First-principles data

formula, space group, theory, calculated band gap [eV]
Ni-Ag-Cu compound NiAg₃Cu₄, Cm, PBEsol, 0.0